Within HSE06 hybrid DFT, the copper palladium oxide CuPd₃O₄ (Pmna) (temperature: 300) (remark: without scattering by spins) is found to have a largest principal value of the lattice thermal conductivity tensor at 300 K (HSE06, phonon BTE) of 77.70 W/mK, a mean phonon thermal conductivity κph at 300 K for isotopically pure material (Boltzmann transport, HSE06) of 81.30 W/mK, a lattice thermal conductivity κa at 300 K (Boltzmann transport, HSE06 hybrid functional) of 77.70 W/mK, a lattice thermal conductivity along the b axis at 300 K from the Boltzmann transport equation with HSE06 of 67.41 W/mK and a κL along c at 300 K (HSE06, phonon BTE) of 77.50 W/mK.
the copper iron tantalum oxide Cu₃FeTa₃O₁₂ (R-3) (temperature: 300) was studied in HSE06 hybrid DFT (remark: without scattering by spins), where its largest principal value of the lattice thermal conductivity tensor at 300 K (HSE06, phonon BTE) equals 9.58 W/mK, its mean phonon thermal conductivity κph at 300 K for isotopically pure material (Boltzmann transport, HSE06) equals 8.69 W/mK, its lattice thermal conductivity κa at 300 K (Boltzmann transport, HSE06 hybrid functional) equals 8.18 W/mK, its lattice thermal conductivity along the b axis at 300 K from the Boltzmann transport equation with HSE06 equals 8.18 W/mK and its κL along c at 300 K (HSE06, phonon BTE) equals 9.58 W/mK.
zinc(II) sulfide (ZnS) (P4₂/mnm) (temperature: 300) was studied in HSE06 hybrid DFT, where its largest principal value of the lattice thermal conductivity tensor at 300 K (HSE06, phonon BTE) equals 22.06 W/mK, its mean phonon thermal conductivity κph at 300 K for isotopically pure material (Boltzmann transport, HSE06) equals 18.82 W/mK, its τ_4ph⁻¹/τ_tot⁻¹ for heat-carrying phonons at T = 300 K (HSE06, Boltzmann equation) equals 16.5 %, its phonon mean free path at 50% cumulative lattice thermal conductivity at 300 K (BTE, HSE06) equals 258.8 nm, its lattice thermal conductivity κa at 300 K (Boltzmann transport, HSE06 hybrid functional) equals 15.88 W/mK and its lattice thermal conductivity along the b axis at 300 K from the Boltzmann transport equation with HSE06 equals 15.88 W/mK. Experimentally, ZnS (wurtzite, P63mc) has a thermal conductivity of 27 W/(m K) (in the basal plane).
Within HSE06 hybrid DFT, the lanthanum hafnium oxide La₂HfO₅ (Pnma) (temperature: 300) is found to have a largest principal value of the lattice thermal conductivity tensor at 300 K (HSE06, phonon BTE) of 7.85 W/mK, a mean phonon thermal conductivity κph at 300 K for isotopically pure material (Boltzmann transport, HSE06) of 5.11 W/mK, a τ_4ph⁻¹/τ_tot⁻¹ for heat-carrying phonons at T = 300 K (HSE06, Boltzmann equation) of 4.0 %, a phonon mean free path at 50% cumulative lattice thermal conductivity at 300 K (BTE, HSE06) of 59.8 nm, a lattice thermal conductivity κa at 300 K (Boltzmann transport, HSE06 hybrid functional) of 3.68 W/mK and a lattice thermal conductivity along the b axis at 300 K from the Boltzmann transport equation with HSE06 of 7.85 W/mK.